- m-HfO2, Rh at the Hf position, charge -2, spin 1/2, about C1 symmetry, nucleus: Hf with 7 O at 1.98 to 2.25 Å, 3.25 Å from the atom with the most spin: PBEsol on HSE06 geometries (remark: hardly checked against measurements for such a metal; the isotropic part lacks core polarization) isotropic component of the ¹⁷⁷Hf hyperfine tensor -3.55 MHz, axial part (A∥ − A_iso)/2 of the ¹⁷⁷Hf hyperfine tensor -0.24 MHz
- HfZrO4 (Pc), Si at the Hf position complexed with a H interstitial, polar orthorhombic phase, Hf and Zr in alternate (001) planes, charge 0, spin 1/2, about C1 symmetry, nucleus: Hf with 7 O at 2.09 to 2.28 Å, 3.17 Å from the atom with the most spin: DD-PBE0 on HSE06 geometries (remark: this charge is never the stable one; the isotropic part lacks core polarization) isotropic component of the ¹⁷⁷Hf hyperfine tensor 5.07 MHz, axial part (A∥ − A_iso)/2 of the ¹⁷⁷Hf hyperfine tensor 0.54 MHz
- cubic Y2O3 (Ia-3), F at the O position complexed with Hf at the Y position, charge -2, spin 1, on the Y site with 6 O at a mean 2.28 Å, about C1 symmetry, nucleus: Hf with 5 O at 2.09 to 2.24 Å, part of the defect, 3.72 Å from the atom with the most spin: PBEsol on HSE06 geometries (remark: hardly checked against measurements for such a metal; the isotropic part lacks core polarization) isotropic component of the ¹⁷⁷Hf hyperfine tensor -0.50 MHz, axial part (A∥ − A_iso)/2 of the ¹⁷⁷Hf hyperfine tensor 4.19 MHz
- zircon-type HfSiO4, F at the O position complexed with N at the O position, charge -1, spin 1/2, about Cs symmetry, nucleus: Hf with 1 N at 2.08 Å, 6 O at 2.11 to 2.32 Å and 1 F at 2.29 Å, 3.37 Å from the atom with the most spin: HSE (remark: this charge is never the stable one; the isotropic part lacks core polarization) isotropic component of the ¹⁷⁷Hf hyperfine tensor 31.2 MHz, axial part (A∥ − A_iso)/2 of the ¹⁷⁷Hf hyperfine tensor 1.59 MHz